First-principles data

When a Ga atom (bonded to 5 O; 3.98 Å from the defect) at interstitial H (charge -1; as H on metal; nearest metals Zn at 1.6 Å, In at 1.9 Å, Zn at 2.6 Å, Ga at 3.0 Å and In at 3.3 Å) in amorphous InGaZnO4 is calculated with r2SCAN meta-GGA (remark: not checked against measurements; a learned potential made the glass; usually not the lowest form at this charge; without the cell's charged background, about 0.2 eV higher per unit of positive charge; with the core hole its sign may differ), the initial-state Ga 1s core-level binding energy shift relative to the Ga average in the defect-free film is -0.18 eV and the initial-state contribution to the Ga 1s binding energy shift, referenced to the same atom with no defect present is 0.14 eV.